Calculated properties

monoclinic W₂Ca₂N₅(0 0 1) slab (C2/m), film thickness 5.7 Å by r2SCAN => mean distance to the nearest neighbour 1.990 Å, distance between the film's outermost nuclei 4.376 Å, shortest distance between two atoms 1.754 Å